First-principles data

Compound, Symmetry, Case, Theory, Remark, Mean electron mass [m_e]
KYTi₂O₆, Amm2, -, r2SCAN, doubtful, 1.12
CdI2, P42/nmc, on the lattice of HgI2, rVV10, -, 0.21
AlBN₂, Pmm2, -, rVV10, -, 0.47
hafnium titanate, P2₁/m, at p = 6 GPa, GLLB-SC, doubtful, 4.30
Al₂PAs, Pm, -, RPBE+D3, -, 0.31
SnGe₂SiO₈, C2/m, "(001) in-plane biaxial strain of +1%, no out-of-plane cell relaxation", PBEsol, -, 0.24
Na₃AsSe₄, P-42₁c, -, PBEsol, -, 0.44
Pb₄SSe₃, Pmm2, -, PBE, doubtful: the gap is so narrow that the bands may be inverted, 0.14
Li₂TaNbO₆, P4/m, -, r2SCAN, -, 0.47
o-hafnium oxide, Pca2₁, "(001) in-plane biaxial strain of +3%, no out-of-plane cell relaxation", PBEsol, -, 1.83
AlGaZnO₄, R3m, -1.5% axial strain in the [11-20] direction, PBE, -, 0.26
Cd₂SnSiN₄, Pc, lattice parameters set to Zn₂SnSiN₄ values, LAK, -, 0.24